ordered BeSnAs0.5P1.5 (C2, no. 5)
functional: r2SCAN meta-GGA
remark: signs depend on the cell's orientation
ionic Pockels tensor component r61^ion: -0.03 pm/V
ionic Pockels tensor component r43^ion: 0.30 pm/V
ionic Pockels tensor component r41^ion: -0.15 pm/V
ionic Pockels tensor component r32^ion: 0.43 pm/V
ionic Pockels tensor component r12^ion: -0.29 pm/V
ionic Pockels tensor component r52^ion: 0.27 pm/V

RhBiSe (P2_13, no. 198)
functional: r2SCAN meta-GGA
remark: signs depend on the cell's orientation
ionic Pockels tensor component r41^ion: 0.30 pm/V